[DD-PBE0 on HSE06 geometries] polar orthorhombic hafnium dioxide (space group No. 29), lutetium-for-hafnium substitution (Lu(Hf)), charge +1, spin 1, about C1 symmetry, nucleus: Lu with 7 O at 2.13 to 2.39 Å, part of the defect, 2.35 Å from the atom with the most spin (remark: a lower, rearranged state exists; the electron may be partly the host's own; the isotropic part lacks core polarization): A_iso(¹⁷⁵Lu) = -6.77 MHz, anisotropic ¹⁷⁵Lu hyperfine constant b (A∥ = a + 2b) = 3.87 MHz